Simulation summary

crystal  space group  case  theory  remark  top optical phonon [cm-1]
2H-cadmium iodide  -  -  r2SCAN+rVV10  without LO-TO splitting  135
NiV4  C2/m  ε_biax = +3% in the (001) plane, all other strains zero  DFT-PBEsol  without LO-TO splitting  269